Computed values

Task: estimate the ωB97X-D3(BJ) result for the gas-phase reaction MoOF4 + Si(OH)3(Si(OH)3) → MoO(Si(OH)3)F3 + SiF(OH)3 (second reactant: a molecular model of an oxygen vacancy, which is an Si-Si bond; surface modeled: silica).
Answer: r(Mo–Si) for the bond formed in the first product 2.55 Å, MBO(Mo–Si) for the new bond in the first product 0.81, Hirshfeld charge of Mo in the first product 0.90 e, r(Si–F) for the bond formed in the second product 1.59 Å, MBO of the newly formed Si–F bond in product 2 1.14 and Hirshfeld partial charge q(Si) in the second product 0.59 e

Q: What does HSE06 give for N_O in InGaZnO4 (P2/m, #10) (Ga and Zn ordered in rows, charge 0, spin 1/2, on the O site with 2 Ga and 2 Zn at a mean 2.03 Å, about Cs symmetry, nucleus: In with 6 O at 2.14 to 2.22 Å, 3.22 Å from the atom with the most spin) (remark: the isotropic part lacks core polarization)?
A: The principal ¹¹⁵In hyperfine coupling constant of smallest magnitude is -25.2 MHz, the A(¹¹⁵In) principal value (second largest in magnitude) is -25.4 MHz and the A(¹¹⁵In) principal value (largest in magnitude) is -26.1 MHz.

Task: estimate the r2SCAN result for Si_Hf in m-HfO2 (uncharged defect, silicon relaxed away from the ideal site).
Answer: Si off-site displacement Δr 0.51 Å

Task: estimate the BEEF-vdW on rev-vdW-DF2 geometries result for an ordered monolayer of the thiol C2H6S (R-SH → RS* + ½ H2, R = ethyl) on unmodified ruthenium (0001) (coverage 3.97 molecules nm⁻², 1 per surface cell) (remark: this kind of calculation missed its lab check; such changes were mostly too negative).
Answer: Φ_coated − Φ_uncoated -2.02 eV

Task: estimate the rev-vdW-DF2 result for CHCHCHCC on Ni/Si-terminated NiSi(111) (remark: this method missed its lab check).
Answer: ΔE_form (ref. CH4(g) and H2(g)) 6.03 eV

Q: What does HSE06 on r2SCAN geometries give for an O atom (bonded to 3 Ga; 2.92 Å from the defect) at an O vacancy holding one H (charge -1; as H on metal; the missing O was bonded to 3 Ga; nearest metals Ga at 1.3 Å, Ga at 1.6 Å, Ga at 2.6 Å, Ga at 3.5 Å and Ga at 3.5 Å) in Ga2O3 in the amorphous phase (remark: such values missed their lab check; a learned potential made the glass; metals trap two of the electrons, and in HSE06 such forms are almost never as stable as charge +1)?
A: The C_Q (e²qQ/h) of ¹⁷O is 6.69 MHz.

Task: estimate the PBE0-D3(BJ)//ωB97X-D3(BJ) result for the gas-phase dissociation MoOCl(NEtMe) → MoCl(NEtMe) + O (remark: not checked against measurements; a ground state's spin is unsure).
Answer: BDE(0 K) 6.33 eV

Q: What does HSE06 ΔSCF give for an Al atom (bonded to 6 O at 1.88 to 2.20 Å; 0.6 Å into the amorphous Al2O3 from the interface) in a stack of amorphous Al2O3 on an amorphous InGaZnO4 substrate (remark: atoms' shifts narrowly missed their lab check; one small model of the interface; the frozen core made Al's shifts 12% off in test molecules)?
A: The core-level shift (CLS) of Al 2p from its mean binding energy at interior sites of the amorphous Al2O3 is 0.49 eV.